Si(100)-(2×1), with one H on each dimer atom versus amorphous SiO2 with 4.1 OH per nm², initial uptake of Mo(CO)6 with no inhibitor, precursor at 10 Pa by transition-state theory on rev-vdW-DF2//r2SCAN+rVV10 (no better than guessing on published processes) (remark: this method missed its lab check on sticking probabilities; first steps on ideal surfaces, not a film's selectivity; one patch of a glass that a learned potential made; the slab has a lower form; this approach missed its lab check on selectivity) -> log10(uptake rate on H-terminated Si / uptake rate on SiO₂) at 150 °C -5.0, log10(uptake rate on H-terminated Si / uptake rate on SiO₂) at 250 °C -3.8, log10(uptake rate on H-terminated Si / uptake rate on SiO₂) at 350 °C -3.0